[GGA-PBEsol] Mo3N (P6322, No. 182) (remark: without LO-TO splitting): top optical phonon = 616 cm-1